First-principles data

* amorphous SiO_x (x = 1.75) in a supercell of composition Si40O70, one HF molecule, at one cell's bottleneck, in a ring of 8 Si and 7 O atoms, centred 2.48 Å from the nearest atom of the undisturbed glass, closest contact H to O 1.66 Å: rev-vdW-DF2 on r²SCAN+rVV10 geometries (remark: not checked against measurements; the glass is a bond-switching model) Ea for permeation (highest transition state on the easiest route through the glass vs. the free gas) -0.07 eV, energy barrier for diffusion along the easiest path through the glass (highest point minus lowest-energy site) 0.35 eV
* In-Ga-Zn oxide (amorphous, 1:4:1 metal atomic ratio), O atom (bonded to 3 Ga; 3.88 Å from the defect) at an O vacancy holding two H (charge 0; as two H on metals; the missing O was bonded to 1 In, 1 Ga and 1 Zn; nearest metals Ga at 1.7 Å, Zn at 2.1 Å, In at 2.3 Å, Ga at 3.3 Å and Ga at 3.7 Å): LAK on r²SCAN geometries (remark: such values missed their lab check; a learned potential made the glass) ¹⁷O QCC (C_Q) 4.48 MHz
* In-Ga-Zn oxide (amorphous, 5:1:6 metal atomic ratio), In atom (bonded to 4 O and 1 H; to 5 O without the defect; 2.00 Å from the defect) at an O vacancy holding one H (charge +1; as H on metal; the missing O was bonded to 3 In and 1 Zn; nearest metals Zn at 2.0 Å, In at 2.3 Å, In at 2.4 Å, In at 2.8 Å and In at 2.8 Å): r2SCAN (remark: such values missed their lab check, which had only other elements; a learned potential made the glass; the sign means little, as η is near 1) C_Q(¹¹⁵In) 146 MHz, η (EFG) 0.97
* amorphous gallium-zinc oxide (5:1 Ga:Zn), O atom (bonded to 3 Ga; 3.33 Å from the defect) at interstitial H (charge +1; as a hydroxyl; nearest metals Ga at 2.4 Å, Zn at 2.5 Å, Zn at 2.5 Å, Ga at 2.6 Å and Ga at 2.8 Å): r2SCAN (remark: such values missed their lab check; a learned potential made the glass) ¹⁷O QCC (C_Q) 6.18 MHz, η (EFG) 0.51
* monoclinic HfO2 [P21/c], Nb on Hf's site next to interstitial H, charge +1, spin 1/2, about C1 symmetry, nucleus: Nb with 7 O at 2.05 to 2.20 Å and 1 H at 2.33 Å, part of the defect and with the most spin: PBEsol on HSE06 geometries (remark: transition-metal guests' couplings missed their lab check; much of the isotropic part may be the PAW potential's error; the PAW potential put a test molecule's isotropic part far off; the orbital term is left out, and may be large) ⁹³Nb isotropic hyperfine coupling constant -148 MHz
* hafnon (hafnium silicate), P dopant on a Si site next to an Y dopant on a Hf site, charge +1, spin 1/2, about Cs symmetry, nucleus: O with 1 Si at 1.69 Å, 1 Hf at 2.25 Å and 1 Y at 2.48 Å, with the most spin: DD-PBE0 on HSE06 geometries isotropic hyperfine interaction with the oxygen-17 nucleus -46.9 MHz, ¹⁷O dipolar hyperfine coupling T (A∥ = a_iso + 2T) -114 MHz, quadrupolar coupling constant χ of oxygen-17 -12.7 MHz, Voronoi atomic spin population ρ 0.749 electrons
* reactant-side complex in the gas-phase protolytic ligand exchange HfF4 + CH3C(O)OH → Hf(CH3C(O)O)F3 + HF, singlet spin state: r²SCAN-D4//ωB97X-D3(BJ) (remark: not checked against measurements) relative enthalpy ΔH at 298 K (isolated reactants taken as zero) -108.4 kJ mol⁻¹
* hydroxylated hexagonal La2O3(0001), with 10.0 OH per nm², O atom (in CHO2; bonded to C, and to La of the surface; accepting 3 H bonds from O) of reacted HCOOH (split into CHO2 (on La) and H (on O)), coverage 0.83 per nm²: r²SCAN ΔSCF on r²SCAN+rVV10 geometries (remark: its lab check passed, but had no case like this; one of several forms of this termination; the surface is metastable, as it has a lower form; the substrate's O line converged slowly; other products may be lower) O 1s XPS shift due to initial-state effects, measured from the substrate's own peak 1.50 eV
* Ti_Ru substitutional defect at the coincidence interface between RuAl(110) and O-terminated SiO2(0001) (α-quartz), on the most strongly compressed Ru site, 1.26 nm²/solute, 10:6 matched surface cells, rotated 0°, SiO2 strained by 1.1%/-1%: r2SCAN (remark: not checked against measurements; an idealized interface, with no sites tried inside the SiO2; the partner has distorted; may not be fully relaxed; the host has moments that may be an artifact; the interface was relaxed in a higher electronic state) solute segregation energy, referenced to a substitutional site in bulk RuAl (negative values favour segregation) -0.22 eV
* O vacancy near the interface of an amorphous SiO2 layer on a MoS2 monolayer, within a-SiO2, 4.1 Å beyond interface 1, first shell of 2 Si: TASK (remark: one site in one model; a metastable level in HSE06; includes a wider rearrangement of the stack; the same calculation in HSE06 missed its lab check) ε(+2/+1) − E_VBM (monolayer MoS2) 0.17 eV
* amorphous indium-zinc oxide (1:3 In:Zn), Zn atom (bonded to 4 O at 1.96 to 2.15 Å), no defects, quench #6: LAK on r²SCAN geometries (remark: such values missed their lab check; a learned potential made the glass) ⁶⁷Zn quadrupolar coupling constant C_Q 38.8 MHz
* In-Ga-Zn oxide (amorphous, 2:1:2 metal atomic ratio), In atom (bonded to 5 O; 3.89 Å from the defect) at an O vacancy (charge 0; the missing O was bonded to 2 In and 1 Ga; nearest metals In at 1.5 Å, In at 2.0 Å, Ga at 2.1 Å, Ga at 3.2 Å and Zn at 3.4 Å): r2SCAN (remark: not checked against measurements; a learned potential made the glass; with the core hole its sign may differ) ΔEB(In 1s, initial state) with respect to the pristine-film In average 0.03 eV, initial-state ΔBE(In 1s) vs. the same atom without the defect 0.19 eV
* zinc blende Si0.5Ge0.5, B dopant on a Ge site next to an interstitial F atom, an ordered alloy, charge -1, spin 1/2, about Cs symmetry, nucleus: Si with 4 Ge at 2.38 to 2.40 Å, 5.54 Å from the atom with the most spin, mean of 2 alike: HSE06 (remark: this charge is never the stable one; probably depends on the cell's size) Voronoi atomic spin population ρ 0.021 electrons, s-orbital spin population in the atom's PAW sphere 0.003 electrons, p-orbital spin population in the atom's PAW sphere 0.007 electrons
* freestanding ZnO thin film with (0001) orientation and 6 cation layers derived from the wurtzite structure (P63mc), (2×2) cell, OH⁻(ads) on the (+) face, H⁺(ads) on the (−) face, 3 of each per 36 Å²: PBEsol on r²SCAN+rVV10 geometries (remark: not checked against measurements; unsure, as the film's gap is nearly or fully closed in r2SCAN+rVV10; sensitive to the arrangement of H) E_vac at the face with positive polarisation charge referenced to E_vac at the face with negative polarisation charge 2.07 eV
* monoclinic zirconium dioxide [P2_1/c], Cl dopant on an O site next to an interstitial F atom, charge -1, spin 1/2, on the O site with 3 Zr at a mean 2.09 Å, about C1 symmetry, nucleus: Zr with 7 O at 2.05 to 2.28 Å, 5.63 Å from the atom with the most spin: PBEsol on HSE06 geometries (remark: hardly checked against measurements for such a metal; much of the isotropic part may be the PAW potential's error; the isotropic part is numerically unsure by about 3 MHz; the orbital term is left out, and may be large; the isotropic part lacks core polarization) isotropic hyperfine parameter a for zirconium-91 -6.09 MHz
* aqueous [Sn(CH2N5)(CH3N5)(OH)], distorted trigonal pyramidal, singlet, ligand bound by 2 ring N, protonated at ring N; ligand, in any protonation state: 5-aminotetrazolate: B3LYP-D4/C-PCM with no outer waters largest harmonic vibrational wave number ν̃ 3800 cm⁻¹
* copper [Fm-3m], cleavage along a (100) plane doped with La at Cu sites, La coverage 3.92 atoms nm⁻² or 1 per 4 primitive 1×1 cells, no net cell charge, cleavage through a 1.79 Å interlayer gap: r2SCAN unrelaxed separation energy at an opening displacement of 0.25 Å 0.168 J/m2, unrelaxed separation energy at an opening displacement of 0.45 Å 0.438 J/m2, unrelaxed separation energy at an opening displacement of 0.65 Å 0.752 J/m2, unrelaxed separation energy at an opening displacement of 0.9 Å 1.139 J/m2, unrelaxed separation energy at an opening displacement of 1.4 Å 1.756 J/m2, unrelaxed separation energy at an opening displacement of 2.2 Å 2.283 J/m2
* the aqueous cleavage of the Si-Si bond of Si(SiH3)2(OH)-SiH3 (a cluster model of silicon) by OH⁻, 2 further explicit waters, etchant at 1 mol/L, associative path: LC-ωPBE-D3(BJ)/SMD//B3LYP-D4 (remark: this method missed its lab check) relative Gibbs energy of the pre-reactive complex (25 °C, separated reactants as zero) -27.4 kJ mol⁻¹, ΔG_TS1 referenced to the separate reactants (Si–O bond making and H transfer, T = 25 °C) 31.7 kJ mol⁻¹, free-energy difference at 25 °C (first intermediate, an adduct, minus separated reactants) 18.6 kJ mol⁻¹, Gibbs energy change from the separated reactants to transition state 2 (Si–Si bond scission) at 25 °C 33.3 kJ mol⁻¹, free energy of intermediate 2, with the bond cleaved and a new group on the centre, relative to the isolated reactants at 25 °C 12.5 kJ mol⁻¹, G_rel of the 3rd TS (H transfer, T = 25 °C, zero at separated reactants) 12.6 kJ mol⁻¹
* aqueous conversion of [Cd(C3H4N2)2(H2O)4]²⁺ (octahedral, singlet, ligand bound by 2 ring N, protonated at ring N ×2) to [Cd(C3H4N2)2(H2O)3]²⁺ (trigonal bipyramidal, singlet, ligand bound by 2 ring N, protonated at ring N ×2), balanced by liquid water; ligand, in any protonation state: pyrazole: LC-ωPBE-D3(BJ)/SMD//B3LYP-D4 with no outer waters (remark: not checked against measurements) standard Gibbs free energy change at 25 °C 2.4 kJ mol⁻¹
* NbP [I41md], free-standing 1.75 nm thick (112) film, 16 atomic layers, unlike faces with the top one Nb-terminated, 300 K, current along [11-1]: PBEsol on rescaled r²SCAN geometries (remark: not checked against measurements; functionals differ widely on its moments) ballistic conductance per width G/W at -0.2 eV relative to the Fermi level 3.43 G₀/nm, ballistic conductance per width G/W at -0.1 eV relative to the Fermi level 2.95 G₀/nm, ballistic conductance per width G/W at +0.1 eV relative to the Fermi level 3.39 G₀/nm, ballistic conductance per width G/W at +0.2 eV relative to the Fermi level 5.08 G₀/nm
* ordered Hf0.5Zr0.5O2 [Pc], C dopant on an O site next to a Si dopant on a Hf site, polar orthorhombic phase, Hf and Zr in alternate (001) planes, charge +1, spin 1/2, on the O site with 2 Hf and 1 Zr at a mean 2.11 Å, about C1 symmetry, nucleus: Hf with 7 O at 2.09 to 2.24 Å, 3.11 Å from the atom with the most spin: r²SCAN on HSE06 geometries (remark: the isotropic part lacks core polarization) isotropic hyperfine coupling constant of ¹⁷⁷Hf 24.4 MHz, ¹⁷⁷Hf dipolar HFC A_dip (A∥ = A_iso + 2A_dip) 1.18 MHz
* Ni(CO)3 + H2S → NiH(SH)(CO)3 (gas phase, oxidative addition): ωB97X-D3(BJ) (remark: a species has a lower, rearranged form) distance in the product between the formerly bonded S and H atoms 3.71 Å, Mayer bond order of the broken S-H bond in the product 0.07, Ni-S distance in the product (new bond) 2.25 Å, Mayer bond order between the newly bonded Ni and S atoms in the product 0.87, Ni-H distance in the product (new bond) 1.45 Å, Mayer bond order between the newly bonded Ni and H atoms in the product 0.76
* iridium monosilicide [Pnma], suspended (101)-oriented film, 0.83 nm in thickness,, slab of 12 atomic layers cleaved to leave Ir 0.21 Å above the underlying Si plane on each face: r2SCAN (remark: magnetic here, unlike the bulk, perhaps spuriously; functionals differ widely on its moments) largest atomic moment, m_max 0.15 μ_B, minimum local magnetic moment (negative if antiparallel to the largest) -0.03 μ_B, sum of local magnetic moments per 16-atom cell 0.18 μ_B
* a Si vacancy near the interface of SiO2 on Si0.5Ge0.5(001) strained to Si, 4.9 Å into the Si0.5Ge0.5 from interface 1, at a site bonded to 2 Ge + 2 Si: HSE06 (remark: one site in one model; a nearby site is lower; a lower state of another sort isn't counted; a broken-symmetry spin state; this method missed its lab check) U_eff = E(q+1) + E(q−1) − 2E(q) at q = 0 0.43 eV, U_eff = E(q+1) + E(q−1) − 2E(q) at q = -1 0.39 eV